Calculated properties

Within r²SCAN+rVV10, Rb3HfS3 (space group C2/m) is found to have an electron mass (at 18° from [10−1]) of 0.91 m_e, an electron mass (along b) of 0.95 m_e and an electron mass (at 10° from [101]) of 1.8 m_e.
Within r²SCAN+rVV10, C29H32N4O4 (space group I-4, no. 82) is found to have a mean Bader basin volume (C) of 10.0 Å³, a mean Bader basin volume (H) of 6.0 Å³, a mean Bader basin volume (O) of 14.4 Å³ and a mean Bader basin volume (N) of 16.8 Å³.
LaNiSb (space group I4_1md, no. 109) was studied in DFT (r2SCAN), where its interband ε2 (0.5 eV) equals 11, its interband ε2 (0.75 eV) equals 20, its interband ε2 (1 eV) equals 32, its interband ε2 (1.25 eV) equals 21, its interband ε2 (1.5 eV) equals 21 and its interband ε2 (2 eV) equals 13.
Within r²SCAN+rVV10, V2WSe6 (space group C2/m, no. 12) (remark: metallic, and in good metals electrons carry most of the heat) is found to have a bulk over shear modulus of 1.53, a longitudinal sound speed of 3.28 km/s, a transverse sound speed of 1.94 km/s, a mean sound speed of 2.15 km/s, a Debye temperature of 233 K and a minimum lattice thermal conductivity of 0.53 W/(m K).
Within DFT (r2SCAN), Y2AuZn5 (space group Cmcm, no. 63) is found to have a states at Fermi level with spin-orbit coupling of 0.48 per eV per atom.
Within r²SCAN+rVV10 shifted to the HSE06 gap, vacancy-ordered double perovskite Cs2PtCl6 (space group Fm-3m, no. 225) is found to have an onset of direct absorption at 10 per μm of 4.13 eV, a direct absorption at 589 nm of 0.00 per μm and an efficiency of an ideal solar cell 0.5 μm thick by direct absorption of 0.7 %.
Within DFT (r2SCAN), Yb2Te2S2O13 (space group P-1, no. 2) is found to have a nearest neighbours (S–O) of 1.47 Å, a nearest neighbours (Te–O) of 1.81 Å and a nearest neighbours (Yb–O) of 2.09 Å.
C15H19NO3S (space group P-1, no. 2) was studied in r²SCAN+rVV10, where its hole mass (along a) equals 3.4 m_e and its hole mass (at 21° from c) equals 43 m_e.
Within DFT (r2SCAN), MgScTa2N4 (space group P2/m, no. 10) is found to have a permittivity at 633 nm (ε1) of -2.3 and a permittivity at 633 nm (ε2) of 5.0.
Y2O2(SO4) (space group C2/c, no. 15) was studied in DFT (r2SCAN), where its field gradient Vzz (Y) equals 6.36 ×10²¹ V/m², its field gradient's asymmetry (Y) equals 0.22, its field gradient Vzz (S) equals 1.12 ×10²¹ V/m², its field gradient's asymmetry (S) equals 0.24, its quadrupole coupling size (S) equals 1.88 MHz and its highest NQR line (S) equals 0.947 MHz.
Within DFT (r2SCAN), SrMg4Al (space group Pmma, no. 51) is found to have a reflectance (450 nm) of 77 %, a reflectance (550 nm) of 75 %, a reflectance (633 nm) of 73 % and a reflectance (650 nm) of 73 %.
Within r²SCAN+rVV10, EuPb2Bi (space group P4/mmm, no. 123) is found to have a unscreened plasma energy of free electrons of 5.52 eV, a least unscreened plasma energy over polarisations of 4.99 eV, a lowest plasmon of 12.50 eV, a plasmonic quality −ε1/ε2 at 633 nm of 0.89, a sunlight absorbed by an opaque piece of 25 % and a daylight through a 10 nm film of 20 %.
Ba3In2Ga2Ge4 (space group P-3m1, no. 164) was studied in DFT (r2SCAN), where its wavelength (dip in reflectance) equals 610 nm and its reflectance (dip in reflectance) equals 41 %.
Within DFT (r2SCAN), ScPtAs (space group P-62m) is found to have an energy of formation of -1.18 eV per atom.
Within DFT (r2SCAN), CaLa9Sn2 (space group P4/mmm, no. 123) is found to have a net moment of 0.00 μB per atom.
Within r²SCAN+rVV10 shifted to the HSE06 gap, CaGa2Cl8 (space group C2/m, no. 12) is found to have a refractive index at long wavelengths of 1.69, an electronic permittivity of 2.86, a refractive index at 589 nm of 1.71, a birefringence at long wavelengths of 0.047, a birefringence at 589 nm of 0.050 and a Abbe number of 43.